LaAg3Sb2 in P-3m1; hybrid DFT (HSE06); computed HOMO-LUMO gap: 0.119 eV
Nb2CSTe in P3m1, Bi substituting for Te, 1 in 7; BEEF-vdW; computed HOMO-LUMO gap: 0.000 eV
In₂Ga₃AlSb₆ in P4̄m2, no. 115, point defect Tl_In, doped with 25% thallium; vdW-DF3-opt1; computed HOMO-LUMO gap: 0.000 eV
BaAlGeF in P4/nmm, no. 129, neutral point defect Baᵢ, 32 atoms per supercell; hybrid DFT (HSE06); computed HOMO-LUMO gap: 0.000 eV
Ga₃PAsSb in Cm, no. 8, point defect Bi_Sb (site 2 of 2), doped with 25% bismuth; optB88-vdW; computed HOMO-LUMO gap: 0.000 eV
ordered InP₀.₇₅Sb₀.₂₅ in P1, no. 1, point defect Se_Sb (site 1 of 2), substituted fraction x = 1/4; DFT (r2SCAN); computed HOMO-LUMO gap: 0.000 eV
Zr₂TiGeO₈ in P2, no. 3, point defect Bi_Ge, substituted fraction x = 1/4; DFT (PBEsol); computed HOMO-LUMO gap: 0.195 eV
ordered Ta₀.₂₅Nb₀.₇₅As₀.₁₂₅P₀.₈₇₅ in Pm, no. 6, neutral point defect Va_P (site 1 of 7), 32 atoms per supercell; hybrid DFT (HSE06); computed HOMO-LUMO gap: 0.000 eV
ordered In₀.₅Ga₀.₅As in Pmm2, no. 25, point defect S_As (next to 3 Ga and 1 In), substituted fraction x = 1/12; r²SCAN+SOC; computed HOMO-LUMO gap: 0.000 eV
In₄NP₂As in P1, no. 1, point defect Fe_In (site 3 of 4), substituted fraction x = 1/16; hybrid DFT (HSE06) (remark: doubtful: the moment doesn't fit the electron count, so bands are partly filled on this k-mesh); computed HOMO-LUMO gap: 0.000 eV; total spin moment m_s of the cell: 4.754 Bohr magnetons; largest on-site spin moment: 3.851 Bohr magnetons
SrMg2N2 in P4mm, Si substituting for N (site 2 of 2), 1 in 16; HSE06@PBE; computed HOMO-LUMO gap: 0.766 eV; total spin moment m_s of the cell: 1 Bohr magnetons; largest on-site spin moment: 0.163 Bohr magnetons
Ga₆P₃AsSb₂ in P3m1, no. 156, point defect Ge_Sb (site 2 of 2), substituted fraction x = 1/6; DFT (r2SCAN); computed HOMO-LUMO gap: 0.000 eV